ωB97M-V//r2SCAN+rVV10 with a CCSD(T) cluster correction run on α-cristobalite SiO2(101) with 4.9 Cl per nm², reaction Cl* + BuSH → SBu* + HCl (BuSH = butanethiol), 1.63 nm² cell (remark: r2SCAN+rVV10 missed its lab check on barriers) finished: apparent barrier (transition state vs. separated reactants) = 1.14 eV